{"formula": "methylated amorphous SiO2 as a model for SiOCH, with 2.8 Si–CH3 nm⁻² and 1.4 OH nm⁻²", "case": "reaction O-H* + Hf(NMe2)4 → O-Hf(NMe2)3* + HNMe2 (Hf(NMe2)4 = tetrakis(dimethylamido)hafnium) at a full inhibitor layer of bis(dimethylamino)dimethylsilane (bound by SiMe2(NMe2)2 + H* → SiC4H12N* + C2H7N; 0.7 per nm²), 1.45 nm² cell, gas at 10 Pa", "xc": "transition-state theory on HSE06-D3(BJ)//r2SCAN+rVV10", "remark": "not checked against measurements; from a constrained structure, not a true saddle; one patch of a glass that a learned potential made; the slab may have a lower form; the top may be a constrained point on the way into the layer; with estimated vibrations", "log10 of the net turnover frequency in s⁻¹ at 150 °C, neglecting competing reactions": -2.1, "log10 of the net turnover frequency in s⁻¹ at 250 °C, neglecting competing reactions": -2.8, "log10 of the net turnover frequency in s⁻¹ at 350 °C, neglecting competing reactions": -3.2}